DFT results

Task: estimate the r²SCAN ΔSCF on r²SCAN+rVV10 geometries result for a Sn atom (in C6H18N3Sn; bonded to 3 N, and to 2 N of the surface) of the adsorbed product of the step N-H* + Sn(NMe2)4 → N-Sn(NMe2)3* + HNMe2 on AlN(10-10), with one NH2 on each top Al and one H on each top N (coverage 1.08 per nm²) (remark: not checked against measurements; the product may have lower forms).
Answer: Sn 3d5/2 core-level shift vs. Sn bonded to 4 N in gas-phase tetrakis(dimethylamido)tin -1.69 eV, initial-state part of the Sn 3d5/2 shift (relative to Sn bonded to 4 N in gaseous Sn(NMe2)4) -0.75 eV and final-state (screening) part of the Sn 3d5/2 shift (relative to Sn bonded to 4 N in gaseous Sn(NMe2)4) -0.94 eV